Computed values

* V4HfTiO10 in Amm2, neutral O vacancy (next to 2 Ti and 2 V), 48-atom cell: TASK cell spin magnetic moment 24 Bohr magnetons, maximum local spin moment 1.995 Bohr magnetons